Relaxed structures from a DFT study of SiH2Cl2 adsorbed on Si-terminated C54-TiSi2(111) precovered with 4.4 CH3CH(CH3)O per nm²

They can include metastable forms and reference structures, such as a clean host or a free molecule. Learned potentials proposed many of the starting structures, and made any amorphous part.

A slab (C18Cl2H44O6Si49Ti24), relaxed in rev-vdW-DF2 with the first 30 atoms held:
143
Lattice="11.8869 0 0 -3.2621 11.4608 0 0 0 27.5" pbc="T T F"
Si 0.07 2.651 6
Si 6.014 2.651 6
Si 2.945 6.471 6
Si 8.889 6.471 6
Si -0.123 10.292 6
Si 5.82 10.292 6
Si 3.042 1.896 6.934
Si 8.986 1.896 6.934
Si -0.026 5.716 6.934
Si 5.917 5.716 6.934
Si 2.849 9.536 6.934
Si 8.792 9.536 6.934
Ti 5.072 0.384 7.256
Ti 11.016 0.384 7.256
Ti 2.004 4.204 7.256
Ti 7.947 4.204 7.256
Ti -1.065 8.024 7.256
Ti 4.879 8.024 7.256
Ti -0.968 3.448 8.19
Ti 4.975 3.448 8.19
Ti 1.907 7.269 8.19
Ti 7.85 7.269 8.19
Ti -1.162 11.089 8.19
Ti 4.782 11.089 8.19
Si 1.062 1.936 8.512
Si 7.005 1.936 8.512
Si 3.937 5.757 8.512
Si 9.88 5.757 8.512
Si 0.868 9.577 8.512
Si 6.812 9.577 8.512
Si 3.985 1.191 9.438
Si 9.928 1.19 9.439
Si 0.912 5.019 9.448
Si 6.855 5.019 9.448
Si -2.125 8.853 9.442
Si 3.818 8.853 9.442
Si 2.919 3.447 9.717
Si 8.863 3.447 9.718
Si -0.147 7.276 9.692
Si 5.796 7.276 9.693
Si 2.72 11.088 9.734
Si 8.663 11.088 9.735
Si 2.804 6.476 10.528
Si 8.746 6.475 10.526
Si -0.054 2.725 10.556
Si 5.89 2.725 10.557
Si -0.198 10.344 10.699
Si 5.745 10.345 10.701
Ti 1.967 1.195 11.06
Ti 7.91 1.196 11.063
Ti -1.113 5 11.081
Ti 4.831 4.999 11.081
Ti 1.812 8.778 11.079
Ti 7.755 8.777 11.079
Ti 1.917 4.22 11.938
Ti 7.86 4.22 11.939
Ti -1.15 8.057 11.862
Ti 4.794 8.059 11.864
Ti 4.945 0.329 11.987
Ti 10.888 0.328 11.99
Si 3.966 2.721 12.173
Si 9.908 2.72 12.175
Si 0.785 6.505 12.18
Si 6.727 6.505 12.184
Si -2.185 10.328 12.172
Si 3.758 10.331 12.176
Si 0.386 2.29 12.874
Si 6.327 2.292 12.877
Si 3.13 6.468 12.879
Si 9.07 6.47 12.874
Si 0.034 9.441 13.561
Si 5.958 9.452 13.572
O 0.774 10.981 13.792
O 6.719 10.98 13.801
O 1.183 3.456 13.882
O 7.124 3.454 13.892
H 4.302 1.328 14.659
H 10.367 1.292 14.692
H 0.48 5.206 14.707
H 6.361 5.192 14.695
H 1.894 0.735 14.812
H 7.939 0.907 14.886
C 4.005 0.336 15.028
H -0.655 7.032 14.98
H 5.265 7.045 15.031
C 10.012 0.316 15.053
C 0.813 4.217 15.071
C 6.742 4.224 15.072
H 4.758 3.371 15.233
H 10.68 3.45 15.172
O 0.078 8.966 15.162
O 5.986 8.987 15.174
H 2.854 4.888 15.337
H 8.766 4.963 15.293
H 9.288 8.54 15.306
H 3.31 8.558 15.292
H 8.708 10.999 15.5
H 2.755 11.194 15.505
C 2.606 0.44 15.598
C 8.628 0.499 15.641
C -0.59 7.833 15.744
C -0.319 3.537 15.814
C 5.316 7.867 15.774
C 5.654 3.514 15.853
C 2.073 4.36 15.906
C 8.005 4.434 15.887
H 4.967 11.016 16.032
C 7.766 11.206 16.024
C 1.784 11.292 16.009
H -0.981 10.958 16.055
H -0.013 2.536 16.154
H 6.012 2.535 16.209
H 2.453 3.366 16.185
H 8.416 3.462 16.199
C -2 8.211 16.169
C 3.899 8.252 16.169
H 2.595 1.222 16.373
H 1.497 10.319 16.425
H 8.692 1.218 16.474
H 7.406 10.278 16.482
H 1.264 7.1 16.581
H 9.389 7.334 16.613
H 3.398 7.389 16.634
H -0.593 4.131 16.7
H 5.371 4.12 16.729
H 7.17 7.202 16.668
H 11.23 0.481 16.819
H 5.155 0.553 16.834
H 1.863 4.923 16.827
H 7.787 5.027 16.787
C 0.254 7.364 16.917
H -1.981 9.014 16.923
H 3.91 9.076 16.901
C 6.143 7.436 16.974
H -0.205 6.484 17.396
H 5.7 6.547 17.449
H 0.338 8.163 17.671
H 6.18 8.244 17.722
H 3.776 1.827 18.604
Cl 0.944 2.069 19.117
Cl -0.537 10.679 19.294
Si 2.784 1.256 19.547
H 3.102 1.546 20.964

A slab (C18Cl2H44O6Si49Ti24), relaxed in rev-vdW-DF2 with the first 30 atoms held:
143
Lattice="11.8869 0 0 -3.2621 11.4608 0 0 0 27.5" pbc="T T F"
Si 0.07 2.651 6
Si 6.014 2.651 6
Si 2.945 6.471 6
Si 8.889 6.471 6
Si -0.123 10.292 6
Si 5.82 10.292 6
Si 3.042 1.896 6.934
Si 8.986 1.896 6.934
Si -0.026 5.716 6.934
Si 5.917 5.716 6.934
Si 2.849 9.536 6.934
Si 8.792 9.536 6.934
Ti 5.072 0.384 7.256
Ti 11.016 0.384 7.256
Ti 2.004 4.204 7.256
Ti 7.947 4.204 7.256
Ti -1.065 8.024 7.256
Ti 4.879 8.024 7.256
Ti -0.968 3.448 8.19
Ti 4.975 3.448 8.19
Ti 1.907 7.269 8.19
Ti 7.85 7.269 8.19
Ti -1.162 11.089 8.19
Ti 4.782 11.089 8.19
Si 1.062 1.936 8.512
Si 7.005 1.936 8.512
Si 3.937 5.757 8.512
Si 9.88 5.757 8.512
Si 0.868 9.577 8.512
Si 6.812 9.577 8.512
Si 3.994 1.2 9.448
Si 9.922 1.181 9.448
Si 0.915 5.025 9.444
Si -2.119 8.858 9.447
Si 3.825 8.853 9.447
Si 6.853 5.016 9.453
Si 8.873 3.44 9.707
Si 2.92 3.451 9.714
Si -0.147 7.275 9.697
Si 5.8 7.273 9.705
Si 2.734 11.086 9.746
Si 8.659 11.086 9.736
Si 5.876 2.7 10.545
Si 2.821 6.469 10.535
Si 8.75 6.495 10.522
Si -0.065 2.721 10.556
Si -0.187 10.357 10.693
Si 5.73 10.361 10.703
Ti 1.954 1.197 11.057
Ti 7.902 1.219 11.115
Ti -1.101 5.004 11.076
Ti 4.86 4.979 11.127
Ti 1.821 8.774 11.082
Ti 7.754 8.79 11.081
Ti 1.908 4.218 11.937
Ti 7.844 4.228 11.865
Ti -1.151 8.066 11.867
Ti 4.79 8.074 11.872
Ti 10.885 0.332 11.997
Ti 4.967 0.371 11.975
Si 3.961 2.698 12.177
Si 9.881 2.747 12.211
Si 0.782 6.509 12.183
Si 6.718 6.508 12.212
Si -2.173 10.336 12.178
Si 3.776 10.365 12.217
Si 0.356 2.313 12.88
Si 9.057 6.44 12.873
Si 3.117 6.479 12.889
Si 6.268 2.517 13.046
Si 6.084 9.435 13.527
Si 0.116 9.457 13.52
O 0.807 11.013 13.768
O 6.739 11.007 13.795
O 1.223 3.454 13.859
H 4.495 1.284 14.744
O 6.375 2.531 14.737
H 10.303 1.305 14.757
H 8.534 4.154 14.833
H 0.74 5.238 14.756
H 5.601 6.92 14.901
H -0.455 6.99 14.944
C 4.171 0.284 15.06
C 10.074 0.279 15.086
H 2.098 0.896 15.059
C 0.971 4.21 15.085
H 6.09 4.55 15.13
O 0.251 8.937 15.096
O 6.268 8.881 15.088
H 7.959 0.737 15.178
H 10.771 3.649 15.203
H 3.094 4.586 15.272
H 2.877 10.914 15.319
H -3.024 11.106 15.288
H 3.635 8.376 15.416
H -2.389 8.448 15.47
C 6.564 3.665 15.603
C 2.819 0.404 15.729
C 5.687 7.706 15.68
C -0.334 7.781 15.712
C 8.742 0.29 15.804
C -0.214 3.635 15.832
C 8.05 3.932 15.798
C 2.264 4.189 15.879
C 1.995 11.142 15.932
C 7.965 11.205 15.913
H -0.834 10.888 16.037
H -0.013 2.599 16.146
H 5.184 10.743 16.116
H 8.538 3.05 16.236
H 2.508 3.157 16.17
C 4.299 8.019 16.218
H 7.608 6.977 16.347
C -1.706 8.124 16.27
H 7.724 10.226 16.344
H 1.605 7.074 16.363
H 1.659 10.224 16.427
H 8.213 4.789 16.468
H 2.931 1.025 16.633
H 3.857 7.107 16.649
H 5.558 0.42 16.688
H 11.448 0.449 16.731
H 8.843 0.908 16.71
H -0.418 4.236 16.731
H 4.804 3.131 16.759
H 2.169 4.796 16.791
C 6.633 7.243 16.774
H 9.747 7.236 16.756
C 0.625 7.315 16.795
C 5.867 3.356 16.922
H 4.348 8.784 17.009
H -1.631 8.925 17.024
H 0.231 6.426 17.308
H 6.22 6.367 17.293
H 6.34 2.486 17.403
H 6.78 8.046 17.514
H 0.764 8.11 17.546
H 5.94 4.209 17.613
H 1.053 1.726 18.442
Cl 10.194 2.361 19.099
Si 0.315 2.396 19.54
Cl 0.966 4.343 19.669
H 0.517 1.747 20.856

A slab (C18Cl2H44O6Si49Ti24), relaxed in rev-vdW-DF2 with the first 30 atoms held:
143
Lattice="11.8869 0 0 -3.2621 11.4608 0 0 0 27.5" pbc="T T F"
Si 0.07 2.651 6
Si 6.014 2.651 6
Si 2.945 6.471 6
Si 8.889 6.471 6
Si -0.123 10.292 6
Si 5.82 10.292 6
Si 3.042 1.896 6.934
Si 8.986 1.896 6.934
Si -0.026 5.716 6.934
Si 5.917 5.716 6.934
Si 2.849 9.536 6.934
Si 8.792 9.536 6.934
Ti 5.072 0.384 7.256
Ti 11.016 0.384 7.256
Ti 2.004 4.204 7.256
Ti 7.947 4.204 7.256
Ti -1.065 8.024 7.256
Ti 4.879 8.024 7.256
Ti -0.968 3.448 8.19
Ti 4.975 3.448 8.19
Ti 1.907 7.269 8.19
Ti 7.85 7.269 8.19
Ti -1.162 11.089 8.19
Ti 4.782 11.089 8.19
Si 1.062 1.936 8.512
Si 7.005 1.936 8.512
Si 3.937 5.757 8.512
Si 9.88 5.757 8.512
Si 0.868 9.577 8.512
Si 6.812 9.577 8.512
Si 3.986 1.201 9.434
Si 6.856 5.036 9.429
Si 3.782 8.85 9.427
Si 9.921 1.197 9.451
Si 0.928 5.049 9.483
Si -2.114 8.866 9.464
Si 2.925 3.455 9.681
Si -0.124 7.275 9.713
Si 5.768 7.287 9.731
Si 2.724 11.115 9.738
Si 8.678 11.084 9.701
Si 8.872 3.474 9.769
Si -0.063 2.765 10.487
Si 8.777 6.517 10.498
Si 5.929 2.686 10.617
Si 5.662 10.312 10.555
Si 2.843 6.507 10.696
Si -0.209 10.384 10.657
Ti 1.96 1.222 11.029
Ti 4.86 4.951 11.007
Ti 1.793 8.825 11.043
Ti 7.935 1.146 11.153
Ti 7.714 8.834 11.155
Ti -1.097 5.058 11.399
Ti 10.951 0.378 11.862
Ti 1.963 4.239 11.862
Ti -1.082 8.135 11.853
Ti 4.905 0.336 11.996
Ti 4.662 7.974 11.985
Ti 7.867 4.204 12.059
Si 6.681 6.502 12.128
Si 9.823 2.598 12.155
Si 4.019 2.735 12.229
Si 0.891 6.568 12.223
Si 3.766 10.337 12.24
Si -2.189 10.377 12.164
Si 0.311 2.568 12.799
Si 8.902 6.828 12.842
Si 6.056 10.17 13.051
Si 6.301 2.425 13.195
H -0.884 5.115 13.376
Si 0.236 9.429 13.54
Si 2.819 5.603 13.748
O 3.865 6.958 13.761
O 0.752 11.077 13.75
H 7.968 3.954 13.885
Si 9.594 4.562 13.887
H 1.722 1.039 14.325
H 5.482 8.021 14.376
H 11.264 0.625 14.722
H 4.092 1.427 14.669
H 5.842 5.515 14.704
O 6.18 10.048 14.727
O 6.317 1.928 14.806
C 4.746 7.377 14.884
H 8.199 9.655 14.935
C 3.704 0.443 14.955
O 0.61 8.921 15.072
C 2.216 0.516 15.155
H 8.323 2.23 15.193
H -1.489 10.977 15.246
Cl 10.531 3.278 15.34
H 1.752 3.491 15.271
O 2.595 5.392 15.378
H -0.281 7.078 15.44
H 3.268 8.883 15.365
Cl 9.097 5.968 15.508
C 5.493 6.207 15.488
C 7.393 10.16 15.501
H -2.047 8.828 15.565
C 10.985 0.163 15.684
C 7.398 2.067 15.763
H 4.206 3.279 15.829
C 3.973 8.211 15.877
H 2.146 10.988 15.919
H 4.455 11.376 15.946
C 2.213 4.152 16.031
H 6.388 6.578 16.006
C -0.078 8.024 15.975
H 10.107 0.692 16.064
H 2.002 1.062 16.086
H 6.973 4.173 16.093
H 4.874 5.661 16.205
C 1.183 11.429 16.189
H -0.076 0.307 16.394
C -1.389 8.645 16.425
H 4.67 8.825 16.458
C 7.577 0.798 16.585
C 3.461 3.504 16.606
H 3.416 7.565 16.562
C 7.132 3.256 16.671
H 0.334 4.991 16.739
H 6.999 8.397 16.728
H 4.633 0.843 16.828
C 7.196 9.47 16.844
H 0.608 10.695 16.761
H 1.673 7.153 16.907
H -1.207 9.591 16.955
H 3.197 2.57 17.121
C 1.204 4.447 17.126
H -1.91 7.964 17.111
H 8.475 0.917 17.21
C 0.809 7.759 17.18
H 6.732 0.637 17.265
H 6.242 3.067 17.291
H 7.993 3.423 17.335
H 3.922 4.17 17.351
H 6.358 9.931 17.389
H 8.102 9.585 17.455
H 0.843 3.499 17.553
H 1.153 8.706 17.621
H 1.671 5.034 17.932
H 0.233 7.211 17.939

A slab (C18Cl2H44O6Si49Ti24), relaxed in rev-vdW-DF2 with the first 30 atoms held:
143
Lattice="11.8869 0 0 -3.2621 11.4608 0 0 0 27.5" pbc="T T F"
Si 0.07 2.651 6
Si 6.014 2.651 6
Si 2.945 6.471 6
Si 8.889 6.471 6
Si -0.123 10.292 6
Si 5.82 10.292 6
Si 3.042 1.896 6.934
Si 8.986 1.896 6.934
Si -0.026 5.716 6.934
Si 5.917 5.716 6.934
Si 2.849 9.536 6.934
Si 8.792 9.536 6.934
Ti 5.072 0.384 7.256
Ti 11.016 0.384 7.256
Ti 2.004 4.204 7.256
Ti 7.947 4.204 7.256
Ti -1.065 8.024 7.256
Ti 4.879 8.024 7.256
Ti -0.968 3.448 8.19
Ti 4.975 3.448 8.19
Ti 1.907 7.269 8.19
Ti 7.85 7.269 8.19
Ti -1.162 11.089 8.19
Ti 4.782 11.089 8.19
Si 1.062 1.936 8.512
Si 7.005 1.936 8.512
Si 3.937 5.757 8.512
Si 9.88 5.757 8.512
Si 0.868 9.577 8.512
Si 6.812 9.577 8.512
Si 3.993 1.2 9.448
Si 9.921 1.182 9.449
Si 0.916 5.025 9.445
Si -2.12 8.858 9.447
Si 3.826 8.853 9.447
Si 6.853 5.016 9.453
Si 8.873 3.44 9.706
Si 2.92 3.452 9.715
Si -0.148 7.275 9.696
Si 5.8 7.273 9.706
Si 2.733 11.086 9.745
Si 8.659 11.087 9.737
Si 5.874 2.7 10.543
Si 2.823 6.47 10.536
Si 8.749 6.495 10.521
Si -0.065 2.722 10.555
Si -0.188 10.357 10.694
Si 5.73 10.361 10.705
Ti 1.953 1.198 11.059
Ti 7.9 1.22 11.115
Ti -1.101 5.005 11.076
Ti 4.862 4.979 11.129
Ti 1.82 8.774 11.08
Ti 7.754 8.791 11.082
Ti 1.907 4.219 11.939
Ti 7.845 4.229 11.864
Ti -1.149 8.067 11.866
Ti 4.792 8.075 11.874
Ti 10.882 0.332 11.998
Ti 4.965 0.37 11.974
Si 3.958 2.698 12.178
Si 9.88 2.747 12.21
Si 0.784 6.511 12.182
Si 6.719 6.509 12.216
Si -2.175 10.337 12.179
Si 3.773 10.365 12.216
Si 0.357 2.313 12.879
Si 9.059 6.441 12.871
Si 3.12 6.477 12.89
Si 6.264 2.519 13.04
Si 6.062 9.443 13.542
Si 0.098 9.458 13.529
O 0.811 11.004 13.767
O 6.733 11.009 13.8
O 1.213 3.456 13.867
H 4.52 1.276 14.731
H 10.323 1.309 14.747
O 6.373 2.543 14.73
H 0.712 5.253 14.725
H 8.485 4.226 14.845
H 5.576 6.932 14.932
H -0.48 6.996 14.961
C 4.185 0.282 15.055
C 10.086 0.289 15.087
H 2.117 0.909 15.054
H 10.727 3.659 15.128
C 0.927 4.228 15.075
H 6.033 4.557 15.107
O 0.214 8.947 15.11
O 6.225 8.899 15.108
H 7.974 0.766 15.195
H 3.045 4.591 15.321
H 2.89 10.905 15.313
H -3.014 11.106 15.28
H 3.585 8.378 15.38
H 9.45 8.448 15.419
C 6.52 3.686 15.592
C 2.838 0.424 15.729
C 5.637 7.728 15.701
C -0.385 7.796 15.722
C 8.762 0.323 15.818
C -0.285 3.673 15.794
C 7.997 3.986 15.804
C 2.195 4.211 15.909
C 2.006 11.134 15.925
C 7.978 11.211 15.909
H -0.822 10.918 16.059
H -0.093 2.653 16.162
H 8.5 3.112 16.241
H 2.419 3.184 16.23
C 4.234 8.038 16.201
C -1.772 8.138 16.24
H 5.199 10.785 16.155
H 7.733 10.234 16.342
H 7.546 7.026 16.43
H 1.54 7.11 16.437
H 1.667 10.215 16.418
H 8.134 4.842 16.482
H 2.96 1.063 16.619
H 3.79 7.128 16.635
H 5.571 0.409 16.685
H 11.472 0.452 16.726
H 8.88 0.958 16.712
H 4.757 3.115 16.725
H -0.531 4.312 16.656
H 9.674 7.252 16.723
H 2.077 4.84 16.804
C 0.546 7.348 16.837
C 6.557 7.287 16.826
C 5.812 3.368 16.902
H 4.259 8.815 16.983
H -1.723 8.947 16.986
H 6.139 6.412 17.344
H 0.141 6.458 17.344
H 6.299 2.514 17.398
H 5.852 4.229 17.587
H 0.656 8.149 17.585
H 6.677 8.1 17.56
Cl 1.206 1.717 19.048
Cl 9.918 2.845 19.118
H 0.408 4.492 19.127
Si -0.037 3.209 19.721
H -0.003 3.216 21.202

A slab (C18Cl2H44O6Si49Ti24), relaxed in rev-vdW-DF2 with the first 30 atoms held:
143
Lattice="11.8869 0 0 -3.2621 11.4608 0 0 0 27.5" pbc="T T F"
Si 0.07 2.651 6
Si 6.014 2.651 6
Si 2.945 6.471 6
Si 8.889 6.471 6
Si -0.123 10.292 6
Si 5.82 10.292 6
Si 3.042 1.896 6.934
Si 8.986 1.896 6.934
Si -0.026 5.716 6.934
Si 5.917 5.716 6.934
Si 2.849 9.536 6.934
Si 8.792 9.536 6.934
Ti 5.072 0.384 7.256
Ti 11.016 0.384 7.256
Ti 2.004 4.204 7.256
Ti 7.947 4.204 7.256
Ti -1.065 8.024 7.256
Ti 4.879 8.024 7.256
Ti -0.968 3.448 8.19
Ti 4.975 3.448 8.19
Ti 1.907 7.269 8.19
Ti 7.85 7.269 8.19
Ti -1.162 11.089 8.19
Ti 4.782 11.089 8.19
Si 1.062 1.936 8.512
Si 7.005 1.936 8.512
Si 3.937 5.757 8.512
Si 9.88 5.757 8.512
Si 0.868 9.577 8.512
Si 6.812 9.577 8.512
Si 3.985 1.198 9.437
Si 0.948 5.039 9.441
Si 6.867 5.038 9.442
Si 3.78 8.843 9.438
Si 9.918 1.194 9.456
Si -2.118 8.856 9.454
Si 2.929 3.449 9.677
Si -0.136 7.267 9.69
Si 5.774 7.285 9.74
Si 2.726 11.113 9.744
Si 8.679 11.077 9.7
Si 8.856 3.461 9.75
Si -0.051 2.716 10.487
Si 8.775 6.502 10.52
Si 5.932 2.701 10.631
Si 5.665 10.318 10.56
Si 2.843 6.518 10.705
Si -0.217 10.37 10.663
Ti 1.956 1.2 11.036
Ti 4.854 4.962 10.998
Ti -1.054 5.01 11.107
Ti 1.775 8.815 11.054
Ti 7.933 1.166 11.168
Ti 7.719 8.825 11.154
Ti 10.951 0.403 11.849
Ti 1.95 4.234 11.849
Ti -1.118 8.094 11.839
Ti 4.908 0.349 11.988
Ti 7.889 4.207 12.046
Ti 4.671 7.965 12.003
Si 3.996 2.716 12.199
Si 9.822 2.651 12.21
Si 0.845 6.527 12.176
Si 6.694 6.511 12.154
Si 3.777 10.339 12.248
Si -2.203 10.36 12.172
Si 0.289 2.591 12.821
Si 8.988 6.61 12.864
Si 6.095 10.118 13.039
Si 6.364 2.259 13.235
H 6.641 3.847 13.401
Si 0.069 9.488 13.53
Si 2.809 5.568 13.744
O 0.705 11.077 13.742
O 3.811 6.958 13.807
H -1.028 5.123 13.965
Si 9.571 4.391 14.192
H 1.642 0.937 14.474
H 5.335 8.077 14.563
H 4.013 1.419 14.68
H 8.445 10.098 14.7
O 6.368 10.207 14.695
O 6.33 1.889 14.86
C 3.689 0.417 14.98
C 4.54 7.456 15.009
H 5.656 5.6 15.092
H 0.138 6.334 15.091
O 0.19 9.019 15.109
H 1.764 3.343 15.249
H 7.501 7.848 15.233
H 3.17 9.117 15.191
C 2.204 0.431 15.272
O 2.531 5.276 15.345
H 8.109 2.756 15.426
H -1.64 8.067 15.353
C 7.608 10.005 15.42
H -1.458 10.878 15.386
Cl 10.562 2.889 15.488
H 4.293 3.303 15.625
H 8.279 0.257 15.653
C 5.188 6.323 15.779
C 3.63 8.345 15.825
H 2.279 11.11 15.754
C 7.3 2.183 15.897
Cl 8.689 5.435 15.872
C -0.679 8.171 15.891
C 2.257 4.001 15.989
C 7.587 8.616 16.012
H 11 0.602 16.111
C -0.042 6.819 16.059
C 1.295 11.406 16.131
H 2.018 0.965 16.216
H 2.833 7.759 16.304
C 7.883 0.898 16.449
C 3.571 3.407 16.446
H 4.459 5.813 16.409
H 5.984 6.716 16.42
C 7.743 11.045 16.515
H 6.292 3.969 16.63
H 0.919 6.917 16.581
H 8.501 8.418 16.585
H 4.22 8.854 16.604
H -0.705 6.177 16.651
H 6.736 8.537 16.704
H 0.854 10.569 16.674
H 4.713 0.783 16.823
H 3.4 2.419 16.892
H 0.337 4.492 16.909
H 7.136 0.339 17.029
C 6.699 3.026 17.007
H 8.712 1.157 17.122
H 8.683 10.886 17.062
H 4.019 4.037 17.227
C 1.347 4.193 17.191
H -1.341 9.803 17.214
H 6.917 10.944 17.234
C -0.9 8.8 17.264
H 5.914 2.474 17.543
H 1.269 3.234 17.726
H 7.497 3.272 17.725
H 0.057 8.867 17.805
H 1.778 4.936 17.88
H -1.571 8.156 17.854

A slab (C18Cl2H44O6Si49Ti24), relaxed in rev-vdW-DF2 with the first 30 atoms held:
143
Lattice="11.8869 0 0 -3.2621 11.4608 0 0 0 27.5" pbc="T T F"
Si 0.07 2.651 6
Si 6.014 2.651 6
Si 2.945 6.471 6
Si 8.889 6.471 6
Si -0.123 10.292 6
Si 5.82 10.292 6
Si 3.042 1.896 6.934
Si 8.986 1.896 6.934
Si -0.026 5.716 6.934
Si 5.917 5.716 6.934
Si 2.848 9.536 6.934
Si 8.792 9.536 6.934
Ti 5.072 0.384 7.256
Ti 11.016 0.384 7.256
Ti 2.004 4.204 7.256
Ti 7.947 4.204 7.256
Ti -1.065 8.024 7.256
Ti 4.878 8.024 7.256
Ti -0.968 3.448 8.19
Ti 4.975 3.448 8.19
Ti 1.907 7.269 8.19
Ti 7.85 7.269 8.19
Ti -1.162 11.089 8.19
Ti 4.782 11.089 8.19
Si 1.062 1.936 8.512
Si 7.005 1.936 8.512
Si 3.937 5.757 8.512
Si 9.88 5.757 8.512
Si 0.868 9.577 8.512
Si 6.812 9.577 8.512
Si 3.993 1.2 9.447
Si 9.923 1.181 9.449
Si 0.915 5.024 9.444
Si -2.119 8.858 9.447
Si 3.826 8.853 9.446
Si 6.853 5.015 9.453
Si 8.874 3.439 9.706
Si 2.92 3.452 9.715
Si -0.147 7.274 9.697
Si 5.801 7.273 9.704
Si 2.733 11.085 9.743
Si 8.659 11.086 9.736
Si 5.876 2.701 10.545
Si 2.821 6.468 10.534
Si 8.749 6.493 10.52
Si -0.064 2.721 10.557
Si -0.186 10.357 10.693
Si 5.732 10.36 10.705
Ti 1.954 1.196 11.058
Ti 7.902 1.218 11.113
Ti -1.101 5.003 11.077
Ti 4.861 4.98 11.127
Ti 1.82 8.773 11.079
Ti 7.756 8.788 11.079
Ti 1.908 4.218 11.941
Ti 7.844 4.228 11.864
Ti -1.148 8.066 11.866
Ti 4.793 8.074 11.871
Ti 10.884 0.329 11.999
Ti 4.97 0.37 11.972
Si 3.964 2.698 12.178
Si 9.88 2.744 12.213
Si 0.783 6.507 12.185
Si 6.718 6.508 12.215
Si -2.171 10.335 12.176
Si 3.776 10.364 12.213
Si 0.354 2.312 12.881
Si 9.058 6.44 12.869
Si 3.118 6.482 12.887
Si 6.274 2.511 13.044
Si 6.069 9.427 13.54
Si 0.121 9.451 13.521
O 0.825 11.002 13.762
O 6.747 10.988 13.803
O 1.225 3.445 13.865
H 4.499 1.284 14.726
O 6.398 2.526 14.736
H 10.373 1.269 14.771
H 8.555 4.145 14.834
H 0.692 5.198 14.796
H 5.583 6.91 14.925
H -0.416 6.977 14.92
C 4.172 0.286 15.048
H 2.089 0.847 14.984
C 10.116 0.25 15.099
C 0.984 4.18 15.105
H 6.103 4.548 15.112
O 0.249 8.935 15.099
O 6.236 8.876 15.102
H 8.01 0.757 15.207
H 3.091 4.666 15.23
H 10.818 3.522 15.307
H 2.878 10.923 15.339
H -3.004 11.006 15.28
H 3.605 8.352 15.418
H 9.495 8.379 15.402
C 6.576 3.667 15.593
C 2.81 0.41 15.692
C 5.661 7.702 15.698
C -0.33 7.764 15.696
C 8.791 0.297 15.828
C 8.06 3.942 15.797
C -0.14 3.538 15.894
C 2.305 4.211 15.853
C 7.999 11.141 15.917
C 1.987 11.154 15.939
H 2.609 3.186 16.107
H -0.826 10.905 16.052
H 0.126 2.51 16.183
C 4.269 8.012 16.227
C -1.722 8.078 16.22
H 5.212 10.76 16.153
H 8.545 3.069 16.258
H 7.585 6.996 16.381
H 1.602 7.078 16.383
H 1.645 10.242 16.44
H 7.73 10.174 16.357
H 8.213 4.813 16.452
H 2.889 1.09 16.555
H 5.542 0.441 16.69
H 11.523 0.38 16.727
H 8.915 0.922 16.729
H 4.813 3.131 16.742
H 3.832 7.104 16.672
H 9.743 7.18 16.699
H -0.327 4.113 16.815
H 2.21 4.788 16.784
C 0.613 7.309 16.797
C 6.605 7.253 16.8
C 5.873 3.363 16.911
H 4.312 8.79 17.007
H -1.686 8.883 16.97
H 0.218 6.413 17.3
H 6.198 6.373 17.318
H 6.349 2.498 17.399
H 6.738 8.059 17.539
H 5.937 4.221 17.598
H 0.729 8.103 17.552
H 4.245 1.221 18.868
Cl 1.482 2.031 19.109
Cl -0.634 10.336 19.357
Si 3.068 0.854 19.689
H 3.284 1.051 21.141
